Computed values

crystal & method & remark & base-10 logarithm of the per-site forward rate constant in s⁻¹ at 200 °C and unit coverages & base-10 logarithm of the per-site forward rate constant in s⁻¹ at 300 °C and unit coverages & base-10 logarithm of the per-site forward rate constant in s⁻¹ at 400 °C and unit coverages & log10(k_rev/s⁻¹) at 300 °C, per site at unit coverages \\
\hline
reaction Ru(C2H5)F4* + H* → RuF4* + C2H6* on the Ru(0001) surface & harmonic transition-state theory on rev-vdW-DF2 & this method missed its lab check on barriers; only an estimate, as no saddle converged & 2.0 & 4.1 & 5.5 & 5.0 \\